At the r2SCAN+rVV10 level, Ca4AsCl5 in C2/m shows an n-type DOS effective mass of 0.95 m0, a conduction-band effective DOS at room temperature of 2.3e+19 per cm³, an energy distance from the lowest conduction band to the next of 0.80 eV, a mh* of 0.89 m0, a m*_DOS,h of 2.1 m0 and a 300 K effective density of valence-band states NV of 7.7e+19 per cm³. According to r2SCAN, tetragonal GaScAg₂S₄ in #82 has an n-type DOS effective mass of 1.1 m0, a conduction-band effective DOS at room temperature of 2.8e+19 per cm³, an energy distance from the lowest conduction band to the next of 0.60 eV, a mh* of 3.3 m0, a m*_DOS,h of 6.7 m0 and a 300 K effective density of valence-band states NV of 4.3e+20 per cm³. According to r2SCAN+rVV10, monoclinic TlKRb₂Cl₄ in #10 has an n-type DOS effective mass of 0.73 m0, a conduction-band effective DOS at room temperature of 1.6e+19 per cm³, an energy distance from the lowest conduction band to the next of 0.77 eV, a mh* of 3.9 m0, a m*_DOS,h of 5.9 m0 and a 300 K effective density of valence-band states NV of 3.6e+20 per cm³. According to r2SCAN+rVV10, CsPuSnI6 in P312 has an n-type DOS effective mass of 18 m0, a conduction-band effective DOS at room temperature of 1.9e+21 per cm³, a separation between the lowest conduction band and the next one of the same spin of 0.00 eV, an energy distance to the bottom of the conduction band of opposite spin of 1.68 eV, a m*_DOS,h of 14 m0 and a 300 K effective density of valence-band states NV of 1.3e+21 per cm³. According to r2SCAN+rVV10, trigonal ScBaNaBr₆ in #163 has an n-type DOS effective mass of 19 m0, a conduction-band effective DOS at room temperature of 2e+21 per cm³, an energy distance from the lowest conduction band to the next of 0.00 eV, a mh* of 4.7 m0, a m*_DOS,h of 10 m0 and a 300 K effective density of valence-band states NV of 8.3e+20 per cm³. According to r2SCAN+rVV10, CuAu-ordered Ga₂SbAs in #115 has an n-type DOS effective mass of 0.038 m0, a conduction-band effective DOS at room temperature of 1.9e+17 per cm³, an energy distance from the lowest conduction band to the next of 0.95 eV, a mh* of 0.27 m0, a m*_DOS,h of 0.69 m0 and a 300 K effective density of valence-band states NV of 1.4e+19 per cm³. At the r2SCAN level, tetragonal Cu₃BiSr₂O₆ in #123 shows an n-type DOS effective mass of 2.2 m0, a conduction-band effective DOS at room temperature of 8e+19 per cm³, a separation between the lowest conduction band and the next one of the same spin of 0.00 eV, a mh* of 5.2 m0, a m*_DOS,h of 12 m0 and a 300 K effective density of valence-band states NV of 9.9e+20 per cm³. According to r2SCAN+U+rVV10, rhombohedral VNa₂RbCl₆ in #146 has an n-type DOS effective mass of 4.2 m0, a conduction-band effective DOS at room temperature of 2.1e+20 per cm³, a separation between the lowest conduction band and the next one of the same spin of 1.51 eV, an energy distance to the bottom of the conduction band of opposite spin of 1.22 eV, a mh* of 13 m0 and a m*_DOS,h of 9.9 m0. At the r2SCAN level, trigonal K₂SnAs₂O₈ in #147 shows an n-type DOS effective mass of 0.53 m0, a conduction-band effective DOS at room temperature of 9.7e+18 per cm³, an energy distance from the lowest conduction band to the next of 1.97 eV, a mh* of 11 m0, a m*_DOS,h of 16 m0 and a 300 K effective density of valence-band states NV of 1.6e+21 per cm³. At the r2SCAN+rVV10 level, orthorhombic BeB₂H₆ in #72 shows an n-type DOS effective mass of 2.4 m0, a conduction-band effective DOS at room temperature of 9.6e+19 per cm³, an energy distance from the lowest conduction band to the next of 0.28 eV, a mh* of 1.6 m0, a m*_DOS,h of 3.1 m0 and a 300 K effective density of valence-band states NV of 1.4e+20 per cm³. At the r2SCAN level, lammerite (Cu3(AsO4)2) in P21/c shows an n-type DOS effective mass of 15 m0, a conduction-band effective DOS at room temperature of 1.5e+21 per cm³, a separation between the lowest conduction band and the next one of the same spin of 0.00 eV, a mh* of 11 m0, a m*_DOS,h of 9.3 m0 and a 300 K effective density of valence-band states NV of 7.1e+20 per cm³. According to r2SCAN+U, orthorhombic Cr₂MnLiF₈ in #35 has an n-type DOS effective mass of 7.4 m0, a conduction-band effective DOS at room temperature of 5.1e+20 per cm³, a separation between the lowest conduction band and the next one of the same spin of 0.00 eV, an energy distance to the bottom of the conduction band of opposite spin of 0.92 eV, a mh* of 41 m0 and a m*_DOS,h of 20 m0. At the r2SCAN level, rhombohedral IrTlF₆ in #166 shows an n-type DOS effective mass of 9.6 m0, a conduction-band effective DOS at room temperature of 7.4e+20 per cm³, a separation between the lowest conduction band and the next one of the same spin of 0.00 eV, a mh* of 4.6 m0, a m*_DOS,h of 6.0 m0 and a 300 K effective density of valence-band states NV of 3.7e+20 per cm³. At the r2SCAN+rVV10 level, monoclinic K₆HBr₅ in #12 shows an n-type DOS effective mass of 1.0 m0, a conduction-band effective DOS at room temperature of 2.7e+19 per cm³, an energy distance from the lowest conduction band to the next of 0.90 eV, a mh* of 32 m0, a m*_DOS,h of 21 m0 and a 300 K effective density of valence-band states NV of 2.4e+21 per cm³. According to r2SCAN, orthorhombic SnZnCs₂ in #63 has an n-type DOS effective mass of 0.96 m0, a conduction-band effective DOS at room temperature of 2.4e+19 per cm³, an energy distance from the lowest conduction band to the next of 0.23 eV, a mh* of 1.4 m0, a m*_DOS,h of 1.5 m0 and a 300 K effective density of valence-band states NV of 4.8e+19 per cm³. According to r2SCAN+rVV10, monoclinic C₉H₁₃ClCuN₂O₃ in #4 has an n-type DOS effective mass of 9.8 m0, a conduction-band effective DOS at room temperature of 7.7e+20 per cm³, a separation between the lowest conduction band and the next one of the same spin of 0.00 eV, an energy distance to the bottom of the conduction band of opposite spin of 1.29 eV, a mh* of 5.9 m0 and a m*_DOS,h of 9.3 m0. At the r2SCAN+rVV10 level, triclinic C₁₁H₁₂Cl₂N₂OS₂ in #2 shows an n-type DOS effective mass of 8.5 m0, a conduction-band effective DOS at room temperature of 6.3e+20 per cm³, an energy distance from the lowest conduction band to the next of 0.00 eV, a mh* of 7.4 m0, a m*_DOS,h of 5.5 m0 and a 300 K effective density of valence-band states NV of 3.2e+20 per cm³. According to r2SCAN, BaAl4O7 in Pnma has an n-type DOS effective mass of 0.42 m0, a conduction-band effective DOS at room temperature of 6.9e+18 per cm³, an energy distance from the lowest conduction band to the next of 1.07 eV, a mh* of 9.0 m0, a m*_DOS,h of 12 m0 and a 300 K effective density of valence-band states NV of 1.1e+21 per cm³. At the r2SCAN level, monoclinic NaHS₃ in #4 shows an n-type DOS effective mass of 1.9 m0, a conduction-band effective DOS at room temperature of 6.7e+19 per cm³, an energy distance from the lowest conduction band to the next of 0.02 eV, a mh* of 2.6 m0, a m*_DOS,h of 4.4 m0 and a 300 K effective density of valence-band states NV of 2.3e+20 per cm³. According to r2SCAN+U, monoclinic Mn₃Rb₂O₄ in #15 has an n-type DOS effective mass of 0.41 m0, a conduction-band effective DOS at room temperature of 6.7e+18 per cm³, a separation between the lowest conduction band and the next one of the same spin of 2.00 eV, a mh* of 3.9 m0, a m*_DOS,h of 6.3 m0 and a 300 K effective density of valence-band states NV of 4e+20 per cm³. According to r2SCAN+rVV10, monoclinic PuTlLiCl₅ in #15 has an n-type DOS effective mass of 15 m0, a conduction-band effective DOS at room temperature of 1.5e+21 per cm³, a separation between the lowest conduction band and the next one of the same spin of 0.00 eV, an energy distance to the bottom of the conduction band of opposite spin of 1.61 eV, a m*_DOS,h of 20 m0 and a 300 K effective density of valence-band states NV of 2.2e+21 per cm³. At the r2SCAN level, NaTl3Be2F8 in P-3m1 shows an n-type DOS effective mass of 1.2 m0, a conduction-band effective DOS at room temperature of 3.4e+19 per cm³, an energy distance from the lowest conduction band to the next of 0.95 eV, a mh* of 2.2 m0, a m*_DOS,h of 5.6 m0 and a 300 K effective density of valence-band states NV of 3.3e+20 per cm³. At the r2SCAN+rVV10 level, orthorhombic CdCa₂Sb₂ in #62 shows an n-type DOS effective mass of 0.61 m0, a conduction-band effective DOS at room temperature of 1.2e+19 per cm³, an energy distance from the lowest conduction band to the next of 0.00 eV, a mh* of 0.29 m0, a m*_DOS,h of 0.34 m0 and a 300 K effective density of valence-band states NV of 4.9e+18 per cm³. At the r2SCAN level, Ba2BiSbO6 in Fm-3m shows an n-type DOS effective mass of 0.85 m0, a conduction-band effective DOS at room temperature of 2e+19 per cm³, an energy distance from the lowest conduction band to the next of 2.47 eV, a mh* of 0.68 m0, a m*_DOS,h of 2.6 m0 and a 300 K effective density of valence-band states NV of 1.1e+20 per cm³.